Calculated properties

- Ag1 In1 Te4 Zn2 in I-4, #82, (110) surface plane: r2SCAN E_surf 0.37 J/m²
- Ag4 Ba1 Ga2 in Cmmm, #65, (100) surface plane: r2SCAN E_surf 0.86 J/m²
- Co1 La6 Pb2 in Amm2, #38, (102) surface plane: r2SCAN E_surf 0.72 J/m²
- TlGe3SbTe5 in Cm, (001) surface: r²SCAN+rVV10 E_surf 0.30 J/m²
- Mg2Pt in I4/mcm, (101) surface: r2SCAN E_surf 1.21 J/m²
- Ca5 O6 Zn1 in C2, #5, (010) surface plane: r²SCAN+rVV10 E_surf 0.92 J/m²
- Mo8 O48 Sc15 Y1 in Fmm2, #42, (100) surface plane: r2SCAN E_surf 0.90 J/m²
- In2 Te1 in P-3m1, #164, (01-12) surface plane: r2SCAN E_surf 0.28 J/m²
- CdZn2S3 in Cc, (22-1) surface: r2SCAN (remark: may be polar) E_surf 0.68 J/m²
- Bi1 Cl1 Te1 in P63mc, #186, (0001) surface plane: r²SCAN+rVV10 E_surf 0.16 J/m²
- La1 Mg5 Zn2 in Immm, #71, (103) surface plane: r2SCAN E_surf 0.86 J/m²
- hcp Sc in P63/mmc, #194, (10-11) surface plane: r2SCAN E_surf 1.27 J/m²
- O4 V1 W1 in Pbcn, #60, (010) surface plane: r2SCAN E_surf 1.27 J/m²
- Ag2 Be1 S4 Sn1 in I-42m, #121, (112) surface plane: r2SCAN (remark: may be polar) E_surf 0.48 J/m²
- ordered Mg0.75Cd0.25Se in P-43m, #215, (100) surface plane: r2SCAN E_surf 0.69 J/m²
- Au3 Ba1 Li2 in P6/mmm, #191, (21-30) surface plane: r²SCAN+rVV10 E_surf 0.78 J/m²